- CdSr<sub>2</sub>O<sub>3</sub> (Imm2), +2.4% biaxial (001) strain at constant perpendicular cell length: DSH theoretical band gap 3.71 eV